Mo2CrRuN4(10-10) surface (space group P-3m1), 4.9 Å film; HSE06; work function: 4.94 eV
BeZnTe2(010) surface (space group Pmc21), 14.3 Å film; r2SCAN; ionization energy: 5.33 eV
MgAgCu2(100) surface (space group I-4m2), 3.8 Å film; MGGAC (remark: doubtful); work function: 3.79 eV
Mg2Zr4CN (space group P-3m1); HSE06; density of states within about 0.4 eV of the Fermi level: 0.459 states/eV per atom
ScNbGe, (001) thin film, about 7 Å thick (on the ordered crystal's own axes), with La for the outermost Sc; PBEsol; mean distance to the nearest neighbour: 2.797 Å; height between the outermost atoms: 6.103 Å; distance from a replaced site to the nearest atom of the rest of the film: 2.975 Å
Sc4ZrCu (space group P4/mmm); BLYP; density of states within about 0.4 eV of the Fermi level: 1.400 states/eV per atom
InGa3P3As (space group Amm2), neutral P_{In} center, 32-atom cell, from the pure elements; PBEsol; defect formation energy: 2.11 eV
Zn2VO4(100) surface (space group C2/m), 15.2 Å film; PBEsol; surface energy: 0.54 J/m2
Fe2PdNi2(100) surface (space group P4/mbm), 13.5 Å film; EAM (force field); surface energy: 1.44 J/m2
Rh2Pt (space group I4/mmm), (101) surface, 10.5 Å film; HSE06; work function: 4.86 eV
Pd6Sn2Si, (10-10) thin film, about 12 Å thick (on the ordered crystal's own axes), with Ag for the outermost Pd; r2SCAN; density of states within about 0.2 eV of the Fermi level: 0.306 states/eV per atom
SnGeIn4Te8 (space group P2/m); SevenNet-l3i5 (machine-learned potential) (remark: doubtful: it includes the strain energy of another functional's geometry); energy of formation: -0.23 eV/atom